When the gas-phase dissociative ionization e⁻ + Cr(acac)2 → Cr(acac)⁺ + acac + 2 e⁻ (acac: acetylacetonato) is calculated with ωB97M-V//ωB97X-D3(BJ) (remark: not checked against measurements), the thermochemical threshold Eth(0 K) is 10.94 eV.
We ran r2SCAN+rVV10 on polar Pca2₁ HfO₂ containing Ba on 3.12% of cation sites together with compensating O-site vacancies on 1.56% of O sites (one Hf₃₁BaO₆₃ quasi-random supercell as a single-domain (111) film, equibiaxial strain of +1%, Voigt axes set with 1 on the long axis and 3 on the polarization vector counted from the fluorite structure) (remark: not checked against measurements) and found that its elastic stiffness C44 is 92 GPa, its elastic stiffness C55 is 84 GPa and its elastic stiffness C66 is 120 GPa.